DFT results

ReCr3B2 (space group Fmm2, orthorhombic) by r2SCAN → formation energy -0.26 eV/atom